First-principles data

hexagonal GaFe(0001) surface in P6/mmm
functional: r²SCAN
surface energy: 1.79 J/m2

orthorhombic Sm2BaSe4(001) surface in Pnma
functional: r²SCAN+rVV10
surface energy: 0.68 J/m2

hexagonal Fe4LuB(11-22) surface in P6/mmm
functional: r²SCAN
surface energy: 2.30 J/m2

trigonal AlCu8Si2(11-20) surface in P-3m1
functional: r²SCAN
remark: perhaps lowered by a distortion
surface energy: 1.32 J/m2